DFT results

AlN, H interstitial (Hᵢ), charge 0, spin 1/2, about C3v symmetry, nucleus: Al with 4 N at 1.89 to 1.92 Å and 1 H at 1.97 Å, 1.97 Å from the atom with the most spin, mean of 3 alike by r²SCAN on HSE06 geometries (remark: this charge is never the stable one; the isotropic part lacks core polarization) -> isotropic component of the aluminum-27 hyperfine interaction -10.2 MHz, ²⁷Al anisotropic hyperfine constant b (A∥ = a + 2b) 1.18 MHz
corundum (Al₂O₃), vacancy–N defect pair (V(Al)–N(O)), charge -1, spin 1/2, about C1 symmetry, nucleus: Al with 5 O at 1.76 to 2.10 Å and 1 N at 2.01 Å, 2.01 Å from the atom with the most spin by PBEsol on HSE06 geometries (remark: the isotropic part lacks core polarization) -> isotropic component of the aluminum-27 hyperfine interaction -19.5 MHz, ²⁷Al anisotropic hyperfine constant b (A∥ = a + 2b) 0.78 MHz